Mn6CoMg3O16 (P3m1, no. 156)
functional: r2SCAN
remark: not the ground state
computed band gap: 0.99 eV

ZrMo4VN6 (R3), on the lattice of ZrNb4VN6
functional: r2SCAN
computed band gap: 0.00 eV

SnInCu10 (C2/m, no. 12), (010) in-plane biaxial strain of -2.4%
functional: HSE12s
computed band gap: 0.00 eV

AgYTe2 (P3m1, no. 156)
functional: r2SCAN
computed band gap: 1.39 eV

InGa3Al2P2As4 (P1)
functional: HSE06
computed band gap: 1.87 eV

GaZnRh2 (P4/mmm, no. 123)
functional: HSE12s
computed band gap: 0.00 eV

ScMgNO (P4/mmm, no. 123)
functional: HISS
computed band gap: 2.65 eV

Pt2SSe3 (Cm)
functional: HSE06+D3(BJ)
computed band gap: 0.00 eV

HfGeP (P4/nmm, no. 129)
functional: HISS
computed band gap: 0.00 eV

CH4 (C2/c, no. 15), 2 GPa
functional: HSE06+D3
computed band gap: 9.55 eV

NbTaSrBa3O9 (P3m1, no. 156)
functional: DD-PBE0
computed band gap: 5.29 eV

BiAlGaSb (Cc, no. 9)
functional: HSE06
computed band gap: 0.43 eV

Al6Ir2CoNb2Ti (Cmmm, no. 65)
functional: LDA
computed band gap: 0.00 eV

Li2NaBrI2 (I4/mmm, no. 139)
functional: HSE06
computed band gap: 5.01 eV

BNbO4 (F-43m, no. 216)
functional: TASK
computed band gap: 5.43 eV

LiSbTe2 (R-3m, no. 166)
functional: M06-SX
computed band gap: 1.34 eV